First-principles data

Sn2Ga2Ti (Fmmm, orthorhombic) by r²SCAN -> net spin moment 0.00 μB per atom